First-principles data

rVV10 predicts that C10H10O4Se2 (space group P-1) (on the lattice of C10H10O4S2) (remark: doubtful: the cell isn't fully relaxed) has an electron effective mass m* of 2.38 m₀.
MGGAC gives ordered AlSe0.25S0.75 (space group P1) (keeping the Ga4SeS3 lattice) (remark: doubtful) an electron effective mass m* of 0.46 m₀.
HSE06 predicts that RbIBr2 (space group R-3m) (+2.4% uniaxial strain along [0001], other dimensions held) has an electron effective mass m* of 0.73 m₀.
PBEsol gives SrPtF6 (space group Fm-3m) ((001) plane strained biaxially by +4.5%, remaining dimensions unchanged) (remark: doubtful) an electron effective mass m* of 1.71 m₀.
vdW-DF3-opt2 predicts that Ba3Mg2Cu2Sb4 (space group P-3m1) (remark: doubtful: the gap is so narrow that the bands may be inverted) has an electron effective mass m* of 0.58 m₀.
EV93 predicts that CClN (space group Imm2) has an electron effective mass m* of 1.26 m₀.
mBJ gives RbAsS3 (space group Immm) (keeping the CsAsS3 lattice) an electron effective mass m* of 2.22 m₀.
r²SCAN gives PbLa2Nb2O9 (space group I4/mmm) (keeping the BaLa2Nb2O9 lattice) an electron effective mass m* of 0.48 m₀.
WC predicts that KNbO3 (space group Amm2) (+3% shear strain between [001] and [100]) (remark: doubtful: the cells may differ in a second way, such as a distortion that only some of them made, so their differences needn't come from the stated change) has an electron effective mass m* of 0.57 m₀.
rev-vdW-DF2 gives ZnGa2S4 (space group P-3m1) (at 2 GPa) an electron effective mass m* of 0.20 m₀.
rVV10 gives C14H6Br2O2 (space group P-1) (at 4 GPa) (remark: doubtful) an electron effective mass m* of 2.11 m₀.
HSE06 predicts that ordered SrHf0.5Ti0.5O3 (space group I4/m) ([001]–[110] shear strain: +1.5%) has an electron effective mass m* of 0.71 m₀.
r2SCAN+rVV10 gives CH8N4O4S (space group P-1) (at 2 GPa) an electron effective mass m* of 4.01 m₀.
r2SCAN+rVV10 predicts that C6H2F4O2 (space group P21/c) (at 1.5 GPa) has an electron effective mass m* of 0.59 m₀.
r2SCAN+rVV10 predicts that ordered SnPtS1.5Se2.5 (space group Pm) has an electron effective mass m* of 0.36 m₀.
HSE06 gives NaCu2VS4 (space group P-42m) (uniaxially strained by -1.2% along [110]) (remark: doubtful) an electron effective mass m* of 2.90 m₀.
PBEsol gives RbNa2VO4 (space group I-42m) (keeping the KNa2VO4 lattice) an electron effective mass m* of 2.09 m₀.
r²SCAN predicts that Ca3Ga3Si2SbO14 (space group P321) ((0001) plane strained biaxially by +3%, remaining dimensions unchanged) has an electron effective mass m* of 0.44 m₀.
vdW-DF gives ordered Ta1.5Nb0.5O5 (space group Cm) (remark: doubtful) an electron effective mass m* of 0.46 m₀.
PBEsol gives BaMoO4 (space group I41/a) (at 16 GPa) an electron effective mass m* of 1.87 m₀.
HSE06 predicts that ordered Zn0.75Hg0.25S0.75Te0.125Se0.125 (space group Imm2) ((001) plane strained biaxially by +1.6%, remaining dimensions unchanged) has an electron effective mass m* of 0.15 m₀.
r²SCAN predicts that cubic CaSiO3 perovskite (space group Pm-3m) (-4.5% strain along [001], no Poisson relaxation) has an electron effective mass m* of 0.57 m₀.
HISS predicts that CsVCl6 (space group C2/m) (remark: doubtful) has an electron effective mass m* of 3.48 m₀.
LDA predicts that C28H14O6 (space group P21/c) has an electron effective mass m* of 2.55 m₀.
rev-vdW-DF2 gives ordered GaSe0.5S0.5 (space group Cm) an electron effective mass m* of 0.27 m₀.
HISS+SOC gives PbHg4SeTe4 (space group Imm2) an electron effective mass m* of 0.26 m₀.
r2SCAN+D4 gives C6Cl2N2S4 (space group P21/c) ((001) plane strained biaxially by +2.4%, remaining dimensions unchanged) an electron effective mass m* of 1.67 m₀.
M11-L gives Mg3Zn3S4Se2 (space group P3m1) an electron effective mass m* of 0.23 m₀.
PBEsol gives Na2CdPbO4 (space group P2/m) an electron effective mass m* of 0.28 m₀.
LAK gives ordered Cd0.25Mg0.75S0.75Se0.25 (space group Amm2) an electron effective mass m* of 0.25 m₀.
r2SCAN+D3(BJ) gives CSe2 (space group P42/mnm) (at 1.5 GPa) (remark: doubtful) an electron effective mass m* of 0.76 m₀.
SCAN predicts that Ca2BiTaO6 (space group C2/m) has an electron effective mass m* of 0.47 m₀.